Calculated properties

* initially bare α-MoO3(010), after replacing 7.0 O per nm² by S, reaction O(surface) + H2S(g) → S(surface) + H2O(g), 1.29 nm² surface cell: RPBE//r2SCAN+rVV10 (remark: not checked against measurements; the slab may be too thin) integral reaction energy at this coverage, averaged from zero coverage 0.09 eV, mean energy change of the reaction on going from 5.4 nm⁻² to this coverage 0.12 eV
* Al0.75Sc0.25N (wurtzite), O content 6.25% of anion sites, compensating cation vacancies 2.08% of cation sites, biaxially strained (+1%) (0001) film, single Al35Sc12N45O3 SQS, coherent polarization reversal through the layered hexagonal phase: DFT-PBEsol (remark: not checked against measurements) ferroelectric switching barrier 181.0 meV per formula unit, energy difference between the reversed and initial states at fixed dopant positions 8.9 meV per formula unit
* MoP (molybdenum monophosphide) (space group P-6m2), V_Mo–B complex, B with 3 P and 3 Mo neighbors: PBEsol on rescaled r2SCAN geometries (remark: not checked against measurements) interstitial B–vacancy binding energy without zero-point correction (positive = attractive) 0.75 eV, trapping energy of interstitial boron at the vacancy (positive if trapping is favourable, including r2SCAN zero-point energy) 0.75 eV
* Al(N(CH3)2)Cl fragment adsorbed on the aluminum-terminated (10-11) surface of Ni2Al3: optB88-vdW//rev-vdW-DF2 (remark: the same calculation in rev-vdW-DF2 missed its lab check) formation energy relative to Al(s), CH4(g), NH3(g), HCl(g) and H2(g) -1.58 eV
* B absorbed interstitially just under the Sc-terminated ScSi(010) surface, axis convention c < a < b, Γ_B = 1.7 nm⁻², preferred site 0–2.15 Å deep: RPBE on rescaled rev-vdW-DF2 geometries (remark: the same calculation in rev-vdW-DF2 missed its lab check on pure metals; run without spin, though it may be magnetic; metastable, as a structure with a displaced host atom lies over 1 eV lower) absorption energy of B relative to BH3(g) − 3/2 H2(g) (negative = exothermic) 0.88 eV, energy relative to adsorbed B 0.11 eV
* gaseous Ru(C2H4)(CO)2, name: dicarbonyl(ethylene)ruthenium: G0W0@ωB97X-D3(BJ)//ωB97X-D3(BJ) (remark: not checked against measurements) ionization energy of occupied level 7, counted from the highest, degenerate levels grouped 15.1 eV, ionization energy of occupied level 8, counted from the highest, degenerate levels grouped 15.4 eV, ionization energy of occupied level 9, counted from the highest, degenerate levels grouped 15.8 eV, ionization energy of occupied level 10, counted from the highest, degenerate levels grouped 16.1 eV, ionization energy of occupied level 11, counted from the highest, degenerate levels grouped 18.5 eV, ionization energy of occupied level 12, counted from the highest, degenerate levels grouped 19.5 eV
* amorphous ternary oxide containing indium and zinc in a mole ratio of 2 to 1, In atom (bonded to 5 O and 1 H; to 6 O without the defect; 1.86 Å from the defect) at interstitial H (charge -1; as H on metal; nearest metals Zn at 1.7 Å, In at 1.9 Å, In at 2.7 Å, In at 3.1 Å and In at 3.2 Å): LAK on r2SCAN geometries (remark: such values missed their lab check, which had only other elements; a learned potential made the glass; usually not the lowest form at this charge) quadrupole coupling constant C_Q of ¹¹⁵In 178 MHz
* amorphous InGaZnO4 (cooled at 3 K/ps), hydroxyl's O at interstitial H (charge +1): r2SCAN with half a core hole (remark: such values missed their lab check; a learned potential made the glass; some sites include a lasting rearrangement of the glass) O K-edge XANES centroid energy (max. of 33 sites, range 528–548 eV, broadening 1 eV, calibrated to the expt. ZnO peak) 540.78 eV, 1-standard-deviation spread in the center of gravity of the O K-edge absorption spectrum over 33 sites 0.29 eV, site-averaged O K-edge XANES centroid for O coordinated by 2 In (3 sites, range 528–548 eV, broadening 1 eV, aligned to the experimental ZnO peak) 539.93 eV, spectral centroid E_c of the O K-edge absorption over 528–548 eV at 1 eV broadening, calibrated using the measured ZnO peak and averaged over the 5 sites with 2 In + 1 Zn coordination 539.82 eV, spectral centroid E_c of the O K-edge absorption over 528–548 eV at 1 eV broadening, calibrated using the measured ZnO peak and averaged over the 4 sites with 1 In + 1 Ga coordination 540.34 eV, site-averaged O K-edge XANES centroid for O coordinated by 1 In + 1 Ga + 1 Zn (3 sites, range 528–548 eV, broadening 1 eV, aligned to the experimental ZnO peak) 540.01 eV
* gaseous MoCl2(OH), name: dichloro(hydroxo)molybdenum: G0W0@ωB97X-D3(BJ)//ωB97X-D3(BJ) (remark: not checked against measurements) ionization energy of occupied level 1, counted from the highest, degenerate levels grouped 9.1 eV, ionization energy of occupied level 2, counted from the highest, degenerate levels grouped 9.2 eV, ionization energy of occupied level 3, counted from the highest, degenerate levels grouped 9.6 eV, ionization energy of occupied level 4, counted from the highest, degenerate levels grouped 11.8 eV, ionization energy of occupied level 5, counted from the highest, degenerate levels grouped 12.0 eV, ionization energy of occupied level 6, counted from the highest, degenerate levels grouped 12.2 eV
* first transition state for Si-N bond breaking in silicon nitride wet etching (cluster model Si(NHSiH3)F2-NHSiH3, aqueous, H2O attack assisted by NH3), 3 further explicit waters, etchant at 1 mol/L, associative path; at this point: Si-O forms and H transfer: ωB97M-V/SMD//B3LYP-D4 WBI(Si–N_leaving) 0.81, partial charge on the central Si from IAO population analysis 1.93 e, IAO atomic charge on the departing N atom -1.20 e, Wiberg bond index (WBI) for the incipient Si–O bond 0.10
* amorphous indium gallium zinc oxide with an atomic ratio of In:Ga:Zn = 2:1:2, Ga atom (bonded to 4 O; 3.82 Å from the defect) at an O vacancy (charge 0; the missing O was bonded to 1 In, 1 Ga and 1 Zn; nearest metals Ga at 1.6 Å, In at 1.6 Å, Zn at 2.0 Å, In at 3.3 Å and Zn at 3.4 Å): DFT-r2SCAN (remark: not checked against measurements; a learned potential made the glass; with the core hole its sign may differ) initial-state Ga 1s binding energy relative to the average for gallium in the defect-free film 0.01 eV, ΔE_B(Ga 1s, initial state) with respect to the same site in the defect-free cell 0.07 eV
* hexagonal La2O3 (space group P-3m1), Fe on La's site, net spin 7 μB at charge +2 and 6 μB at charge +1: HISS (remark: the host also self-traps holes; such values missed their lab check) E_abs for hole photoemission to the valence band from q = +2 (vertical) 2.50 eV
* α-quartz SiO2(10-10) with 7.6 vicinal silanols per nm², etch step (*O)3Si(OH) + HF(g) + NH3(g) → (*O)2SiF(OH) + *OH + NH3(g) (HF breaking the Si-O back bond, with NH3 as the proton's relay), 1.31 nm² cell: RPBE//r2SCAN+rVV10 (remark: r2SCAN+rVV10 missed its lab check on barriers; a higher saddle may lie on the way) E(TS) − E(separated reactants) 1.32 eV, ΔE‡_rev (adsorbed products → TS) 0.32 eV
* NiSi2 (nickel disilicide) (space group Fm-3m), He(i) defect, He(g) → He at the minimum-energy site, neighbors: 8 Si, 6 Ni: PBEsol on rescaled r2SCAN geometries (remark: not checked against measurements) energy of solution ΔE_sol (ZPE not included) 1.50 eV, ZPE-corrected solution energy (ZPE from r2SCAN) 1.63 eV
* the reaction MoCp2Cl2* + BH2* → MoCp2Cl* + BH2Cl* on Mo(110): harmonic transition-state theory on optB88-vdW//rev-vdW-DF2 (remark: the same calculation in rev-vdW-DF2 missed its lab check on barriers; further bonds break past the saddle) log10 of the site-normalized forward rate constant in s⁻¹ at unit coverages, 200 °C 1.2, log10 of the site-normalized forward rate constant in s⁻¹ at unit coverages, 300 °C 3.1, log10 of the site-normalized forward rate constant in s⁻¹ at unit coverages, 400 °C 4.5
* product complex of the gas-phase ligand exchange Sc(N(CH3)2)3 + SiH2Cl2 → Sc(N(CH3)2)2Cl + SiH2ClN(CH3)2, multiplicity: singlet: r2SCAN-D4//ωB97X-D3(BJ) (remark: not checked against measurements) ΔH(298 K) relative to separated reactants -220.1 kJ mol⁻¹
* the reaction Zr(CH3)2Cp2* → Zr(CH3)Cp2* + CH3* on Al-terminated D023-ZrAl3(110): r2SCAN+rVV10//rev-vdW-DF2 (remark: the same calculation in rev-vdW-DF2 missed its lab check; the barrier may be too low, as DFT didn't follow the whole path; the barrier may be far too high, as the path may not begin at the reactant's lowest pose) activation barrier relative to the adsorbed reactant 0.60 eV, apparent activation barrier, referenced to the gas-phase reactant -0.25 eV
* Ru(0001) with 0.25 ML of O in hcp hollows, (2×2), band of the symmetric Pt-C stretch of CH3 bonded to Pt (one mode per cell) at the reacting site after the step Pt(MeCp)Me3 → C9H15Pt* + H* (Pt(MeCp)Me3 dissociates at a C-H bond of the ring's methyl), cell area 1.0 nm²: DFT-PBEsol (remark: not checked against measurements; the product may have lower forms) IR intensity per cell with the field normal to the surface 17 km/mol
* O-covered W(110) (2×1, 0.5 ML, threefold hollows), band of the rock of CH3 bonded to Si (mixed with the antisymmetric Si-C stretch of CH3 bonded to Si; the 3rd highest in wavenumber of 3 such; 3 modes per cell) at the reacting site after the step SiMe3(NMe2) → SiMe3* + NMe2*, cell area 1.1 nm²: r2SCAN+rVV10 (remark: such values missed their lab check in r2SCAN+rVV10; the product may have lower forms) harmonic wavenumber of the lowest mode in the band 668 1/cm, harmonic vibrational frequency of the band's highest mode 691 1/cm
* diamond cubic Si (space group Fd-3m), Bi on Si's site next to Pt on Si's site, charge 0, spin 1/2, about Cs symmetry, nucleus: Bi with 3 Si at 2.62 to 2.63 Å and 1 Pt at 2.65 Å, part of the defect, 2.65 Å from the atom with the most spin: DFT-HSE06 (remark: the ground state is unsure; the isotropic part lacks core polarization) ²⁰⁹Bi A_xx (principal hyperfine value of smallest magnitude) 3413 MHz, ²⁰⁹Bi hyperfine tensor eigenvalue middle in magnitude 3428 MHz, ²⁰⁹Bi hyperfine coupling, principal component largest in absolute value 3879 MHz
* interstitial O near the interface of monoclinic HfO2(001) on amorphous SiO2, 2.1 Å into the monoclinic HfO2 from interface 1, bonded to 1 O at charge +2, bonded to 1 Hf + 2 Si at charge -2: DFT-HSE06 (remark: one site in one model; includes a wider rearrangement of the stack; the defect moves or rebonds away from this site; not converged with the cell's size; this method missed its lab check) U_eff = E(q+1) + E(q−1) − 2E(q) at q = -1 -0.78 eV
* regular Si-O bond near the interface of HfSiO4 on Si(001), 0.1 Å into the Si from interface 1, the upper (001) face of Si against HfSiO4, total charge 0, reaction: Si-O + HF → Si-F + H-O: r2SCAN+rVV10 (remark: one path at one site in one model; not checked against measurements) initial-state energy, E_IS, with the lone neutral site and HF in the gas phase as the energy zero -0.56 eV, energy of the transition state with respect to the neutral site plus free HF 1.05 eV
* otherwise adsorbate-free GaP(110), reaction Al(CH3)2* → AlCH3* + CH3* (decomposition of an adsorbed fragment; the group's CH3 moves to a surface Ga atom that is bonded to its site, and its Al atom bonds to a surface P atom that is two bonds from its site) at two bonded surface atoms (Ga-CH3 and P-Al(CH3)2), 1.25 nm² supercell: HSE06-D3(BJ)//r2SCAN+rVV10 (remark: r2SCAN+rVV10 missed its lab check on barriers; the surface rearranged as it relaxed) E_a from the initial state of the path 0.38 eV, reverse barrier 0.21 eV
* amorphous ternary oxide containing indium and zinc in a mole ratio of 1 to 3, O atom (neighbours Zn at 1.91 Å (which has 3 O), Zn at 1.98 Å (4 O), Zn at 2.10 Å (4 O), In at 2.36 Å (5 O); 2.61 Å from the defect) at an O vacancy (charge 0; the missing O was bonded to 2 In and 2 Zn; nearest metals Zn at 1.8 Å, In at 2.2 Å, In at 2.2 Å, Zn at 2.4 Å and Zn at 3.1 Å), broadening of 1 eV, energy axis shifted so the ZnO peak matches experiment: LAK with a full core hole on r2SCAN geometries (remark: such values missed their lab check; a learned potential made the glass; it may ionize in a larger cell) O K-edge absorption onset at a cross section of 0.25 Mb 531.30 eV, centroid energy of the O K-edge absorption spectrum between 528 and 548 eV 538.46 eV, O K-edge XAS peak position (1st of 3 peaks) 533.2 eV, energy position of oxygen K-edge XANES peak 2 of 3 534.5 eV, position of the 3rd of 3 oxygen K-edge X-ray absorption peaks 546.0 eV